a mean-field microkinetic model on rev-vdW-DF2 (worse than guessing on published processes) gives thermal ALD of Ru on Ru(0001) from Ru(EtCp)(dmpd), then O2, then H2 (doses: 10 Pa for 2 s then 100 Pa for 10 s then 100 Pa for 10 s, with 5 s purges, dmpd: 2,4-dimethylpentadienyl) (remark: this model missed its lab check; the model has no sink for the precursor's carbon, so any that stays limits growth; self-limited growth) a net growth per cycle (GPC) of Ru at 200 °C of 0.15 atoms/nm², a net growth per cycle (GPC) of Ru at 300 °C of 1.3 atoms/nm² and a net growth per cycle (GPC) of Ru at 400 °C of 1.3 atoms/nm².